First-principles data

optB88-vdW gives CMo2NTi2 in Imm2 ((100) biaxial strain, ε∥ = -4.5%, ε⊥ = 0) a near-Fermi-level density of states (DOS, window half-width ≈ 0.2 eV) of 0.806 states/eV per atom, an energy relative to the unstrained structure of 71.82 meV per atom and an average in-plane stress (tensile positive) of -22.68 GPa.